Computed values

Crystal, Symmetry, System, Theory, Mean atomic volume [Å^3/atom]
MgZn5Se6, "P3m1, #156", biaxially strained by +0.8% in the (10-10) plane, LDA, 22.5